LAK ΔSCF on r²SCAN geometries gives an O atom (neighbours Ga at 1.86 Å (which has 4 O), In at 2.19 Å (5 O), In at 2.33 Å (5 O), In at 2.36 Å (5 O)) in amorphous InGaZnO4 of low density (5.24 g/cm³) (defect-free, quenched sample 5) (remark: not checked against measurements; a learned potential made the glass) an O 1s core-level shift (CLS) from the mean O binding energy in the pristine film of -0.06 eV.